First-principles data

* Ga3Al5N3As5 [Cm, No. 8], (100)-plane biaxial strain: +1%: PBEsol volume 18.7 Å³/atom